Computed values

Q: What does r2SCAN+rVV10 give for KCeGeSe4 [P21]?
A: The hole effective mass along [010] is 26 m₀.

Q: What does DFT-HSE06 give for CsKMn2Cl6 [C2/c]?
A: The calculated bandgap energy is 5.6 eV.